1. MoF6 on clean monoclinic WO3(001), molecular adsorption, coverage 0.92 nm⁻²: ωB97M-V//r2SCAN+rVV10 (remark: not checked against measurements) ΔE_ads (negative means binding) -0.65 eV
2. AlEt3 adsorbed on bare InP(110), coverage 0.68 per nm², intact: RPBE-D3//r2SCAN+rVV10 (remark: the same calculation in r2SCAN+rVV10 missed its lab check; counts from the monomer, though the vapour can be largely dimers) ΔE_ads (negative means binding) -1.42 eV
3. HBr(ads) on a-SiO2, Si-CH3 site density 4.1 /nm², molecular adsorption, coverage 0.69 nm⁻²: r2SCAN+rVV10 (remark: not checked against measurements; one small patch, and a learned potential made the glass) ΔE_ads (negative means binding) -0.37 eV
4. atomic Cl adsorbed on Al-terminated θ-CuAl2(001) precovered with 6.8 CH3 per nm², simulation cell of 1.46 nm² in the surface plane: rev-vdW-DF2 (remark: this method missed its lab check on clean surfaces; the surface itself rearranges) binding energy to the surface (negative if bound) -3.50 eV, adsorption energy relative to that on the clean surface (positive = destabilized) 0.40 eV
5. C6H6/γ-TiAl(110) (Al-terminated): rev-vdW-DF2 (remark: this method missed its lab check) binding energy to the surface (negative if bound) -0.48 eV, energy of formation from CH4(g) and H2(g) 5.88 eV
6. AlEt3 adsorbed on Si(111), with one H on each top Si atom, coverage 0.87 per nm², intact: r2SCAN+rVV10 (remark: not checked against measurements; counts from the monomer, though the vapour can be largely dimers) ΔE_ads (negative means binding) -0.56 eV
7. CO adsorbed on Al-terminated RuAl(100) precovered with 5.6 I per nm², simulation cell of 1.07 nm² in the surface plane: r2SCAN+rVV10//rev-vdW-DF2 (remark: the same calculation in rev-vdW-DF2 missed its lab check on clean surfaces; the surface itself rearranges) binding energy to the surface (negative if bound) -1.18 eV, adsorption energy relative to that on the clean surface (positive = destabilized) -0.32 eV
8. SiCl(CH3)3 adsorbed on Cu(111): RPBE//rev-vdW-DF2 (remark: the same calculation in rev-vdW-DF2 missed its lab check) binding energy to the surface (negative if bound) 0.33 eV, E_f (vs. CH4(g), SiH4(g), HCl(g), H2(g)) 0.42 eV
9. AlMe3 adsorbed on amorphous Si3N4 with 4.3 F and 4.3 NH per nm², molecular adsorption, coverage 0.86 nm⁻²: rev-vdW-DF2//r2SCAN+rVV10 (remark: not checked against measurements; one small patch, and a learned potential made the glass; counts from the monomer, though the vapour can be largely dimers; the surface is metastable, as it has a lower form) ΔE_ads (negative means binding) -0.92 eV
10. XeF2 adsorbed on a free monolayer of WSe2, coverage 0.66 per nm², intact: HSE06-D3//r2SCAN+rVV10 (remark: not checked against measurements) ΔE_ads (negative means binding) -0.39 eV
11. W(NtBu)2(NMe2)2 adsorbed on a free sheet of graphene, coverage 0.77 per nm², intact: r2SCAN+rVV10 (remark: not checked against measurements) ΔE_ads (negative means binding) -0.81 eV
12. iPrOH adsorbed on hydroxylated rutile SnO2(110), with 4.7 terminal OH and 4.7 bridging OH per nm², coverage 0.78 per nm², intact: RPBE-D3//r2SCAN+rVV10 (remark: not checked against measurements; depends on the slab's thickness) ΔE_ads (negative means binding) -0.67 eV
13. CF3 adsorbed on the hydrogen-terminated Si0.5Ge0.5(100) surface with a (2×1) dimer reconstruction and a single H on each dimer atom, molecular adsorption, coverage 0.82 nm⁻²: ωB97M-V//r2SCAN+rVV10 (remark: not checked against measurements; one random arrangement of the alloy; at best metastable, as a reacted form is lower in r2SCAN+rVV10; a bond of the surface opens) ΔE_ads (negative means binding) -1.21 eV
14. oxygen adatom on the clean NiO (100) surface, θ = 0.73 nm⁻²: HSE06-D3//r2SCAN+rVV10 (remark: not checked against measurements; no Hubbard U) ΔE_ads (negative means binding) -1.19 eV, Ead referenced to 0.5 O2 1.52 eV
15. N2 on unpassivated TiN(100), molecular adsorption, coverage 0.86 nm⁻²: rev-vdW-DF2 (remark: the same calculation in r2SCAN+rVV10 missed its lab check; the program warned about an electronic state) ΔE_ads (negative means binding) -0.47 eV
16. acetylacetone (enol) adsorbed on hydroxylated bixbyite Y2O3(111), with 3.1 bridging OH per nm², molecular adsorption, coverage 0.52 nm⁻²: ωB97M-V//r2SCAN+rVV10 (remark: not checked against measurements; at best metastable, as a reacted form is lower in r2SCAN+rVV10) ΔE_ads (negative means binding) -1.76 eV
17. HCOOH adsorption complex on clean Ir(111), molecular adsorption, coverage 0.98 nm⁻²: rev-vdW-DF2 (remark: the same calculation in r2SCAN+rVV10 missed its lab check) ΔE_ads (negative means binding) -0.70 eV
18. CH2 adsorption complex on clean Mo(110), molecular adsorption, coverage 0.89 nm⁻²: vdW-DF2 (remark: the same calculation in r2SCAN+rVV10 missed its lab check) ΔE_ads (negative means binding) -4.14 eV
19. CF4 on unpassivated NiAl(110), molecular adsorption, coverage 1.08 nm⁻²: rev-vdW-DF2 (remark: the same calculation in r2SCAN+rVV10 missed its lab check) ΔE_ads (negative means binding) -0.14 eV
20. CH3/CoAl(110) with mixed Al/Co termination: optB88-vdW//rev-vdW-DF2 (remark: the same calculation in rev-vdW-DF2 missed its lab check) binding energy to the surface (negative if bound) -2.18 eV, energy of formation from CH4(g) and H2(g) 0.24 eV
21. Al(N(CH3)2)2(acac) adsorbate on the (Al,Rh)-terminated RhAl(110) slab, acac: acetylacetonate: rev-vdW-DF2 (remark: this method missed its lab check) binding energy to the surface (negative if bound) -2.29 eV, formation energy referenced to solid Al and gas-phase CH4, H2O, NH3 and H2 4.51 eV
22. MoOCl4 adsorbed on 4H-SiC(0001) with monolayer OH termination of the top Si atoms, molecular adsorption, coverage 1.02 nm⁻²: rev-vdW-DF2//r2SCAN+rVV10 (remark: not checked against measurements; the gap nearly closes, so it's sensitive to the cell and method; an idealized termination) ΔE_ads (negative means binding) -0.48 eV
23. Hf(NMe2)4 adsorbed on fluorinated monoclinic HfO2(001), with 7.6 bridging F per nm², molecular adsorption, coverage 0.95 nm⁻²: HSE06-D3//r2SCAN+rVV10 (remark: not checked against measurements; one of several forms of this termination; the surface is metastable, as it has a lower form) ΔE_ads (negative means binding) -3.55 eV
24. 2,4-dimethyl-1,3-pentadiene adsorbed on hydroxylated α-Al2O3(0001), with 15.3 bridging OH per nm², coverage 0.73 per nm², intact: RPBE-D3//r2SCAN+rVV10 (remark: not checked against measurements) ΔE_ads (negative means binding) -0.81 eV
25. H2S adsorbed on Ge(100)-(2×1), with one SH and one H on each dimer, and every SH on the same side of the row, coverage 0.78 per nm², intact: ωB97M-V//r2SCAN+rVV10 (remark: not checked against measurements) ΔE_ads (negative means binding) -0.27 eV
26. MeSH adsorbed on bare RuO2(110), molecular adsorption, coverage 0.85 nm⁻²: RPBE (remark: the same calculation in r2SCAN+rVV10 missed its lab check; the slab's magnetism is unchecked; at best metastable, as a reacted form is lower in r2SCAN+rVV10) ΔE_ads (negative means binding) -0.85 eV
27. trisilylamine adsorbed on bare θ-TaN(0001), ending in Ta, molecular adsorption, coverage 1.12 nm⁻²: rev-vdW-DF2 (remark: the same calculation in r2SCAN+rVV10 missed its lab check; the surface is metastable, as it has a lower form; at best metastable, as a reacted form is lower in r2SCAN+rVV10) ΔE_ads (negative means binding) -7.16 eV
28. SiH3OH adsorbed on W(110): rev-vdW-DF2 (remark: this method missed its lab check; some starts fell apart, so it may be short-lived) binding energy to the surface (negative if bound) -2.83 eV, ΔEf (vs. H2O(g), SiH4(g), H2(g)) -3.47 eV
29. CHF3/amorphous InGaZnO4 adsorption system with a bare substrate, molecular adsorption, coverage 0.86 nm⁻²: ωB97M-V//r2SCAN+rVV10 (remark: not checked against measurements; one small patch, and a learned potential made the glass) ΔE_ads (negative means binding) -0.74 eV
30. GaEt3 adsorbed on a free monolayer of MoS2, molecular adsorption, coverage 0.72 nm⁻²: RPBE-D3//r2SCAN+rVV10 (remark: not checked against measurements) ΔE_ads (negative means binding) -0.80 eV
31. iPrOH adsorbed on bare AlN(10-10), molecular adsorption, coverage 1.08 nm⁻²: ωB97M-V//r2SCAN+rVV10 (remark: not checked against measurements; at best metastable, as a reacted form is lower in r2SCAN+rVV10) ΔE_ads (negative means binding) -1.82 eV
32. atomic O adsorbed on Pt(111), with a quarter layer of O in fcc hollows (2×2), θ = 0.94 nm⁻²: r2SCAN+rVV10 (remark: not checked against measurements) ΔE_ads (negative means binding) -3.63 eV, Ead referenced to 0.5 O2 -0.79 eV